[PBEsol on r2SCAN+rVV10 geometries] a free-standing (001) film of 7 cation layers cut from monoclinic (P21/c) HfO2, bare (remark: not checked against measurements): surface energy σ (mean of both faces) = 1.70 J/m2, energy with respect to the bulk monoclinic (P21/c) phase = 400.2 meV per cation, absolute vacuum-level difference between the two surfaces = 0.02 eV